Computed values

compound  space group  theory  remark  result
orthorhombic HgSe3Zn2  Imm2, orthorhombic  CAM-B3LYP  -  calculated smallest direct gap 3.784 eV
tetragonal Ge7Pb  I-42m, tetragonal  r2SCAN  without LO-TO splitting  highest zone-center phonon 280 cm⁻¹